1. amorphous InGaZnO4 (a-InGaZnO4), Ga atom (with a share of the trapped electrons; neighbours O at 1.90, 1.91, 1.92 and 2.32 Å; nearest metal Ga at 2.71 Å; 1.67 Å from the defect) at an O vacancy (charge 0; the missing O was bonded to 1 In, 2 Ga and 1 Zn; nearest metals Ga at 1.5 Å, Ga at 1.7 Å, Zn at 2.2 Å, In at 2.4 Å and Ga at 3.5 Å): DFT-r2SCAN (remark: not checked against measurements; a learned potential made the glass; with the core hole its sign may differ) initial-state chemical shift of the Ga 1s binding energy from its mean in the defect-free film 0.49 eV, initial-state contribution to the Ga 1s binding energy shift, referenced to the same atom with no defect present 0.11 eV
2. amorphous SiO2 slab bearing 4.1 OH per square nanometer of surface, band of the Si-O stretch of OH bonded to Mo and Si (mixed with the motion of the slab's own bonds; one mode per cell) at the reacting site before the step O-H* + O-MoCl4* → (O)2MoCl3* + HCl (earlier: MoCl5 binds at O-H and loses Cl as HCl), computational cell 1.5 nm² in area: r2SCAN+rVV10 (remark: one small patch, and a learned potential made the glass) average length of the stretching bonds 1.666 Å, Cartesian interatomic force constant along the bond 19.4 eV/Å²
3. reaction Ru(acac)(CO)2* → Ru(acac)(CO)* + CO* on Ru(0001), acac: acetylacetonate: harmonic transition-state theory on optB88-vdW//rev-vdW-DF2 (remark: the same calculation in rev-vdW-DF2 missed its lab check on barriers) decadic logarithm of the forward rate coefficient in s⁻¹ at 200 °C 11.5, decadic logarithm of the forward rate coefficient in s⁻¹ at 300 °C 12.1, decadic logarithm of the forward rate coefficient in s⁻¹ at 400 °C 12.5, log₁₀(k_−1/s⁻¹), reverse step, per site with θ = 1 for each reacting adsorbate, T = 300 °C 9.8
4. unsupported 6-cation-layer HfO2 (001) slab cleaved from the antipolar Pbca phase, hkl in the 10.0 × 5.2 × 5.0 Å cell setting, O → 2 F substitution at a coverage of 2 per 52 Å² on each surface: one-shot HSE06 on r2SCAN+rVV10 orbitals and geometries (remark: this method missed its lab check; the k-mesh can miss a band edge) average bulk-referenced IP of the two surfaces 9.91 eV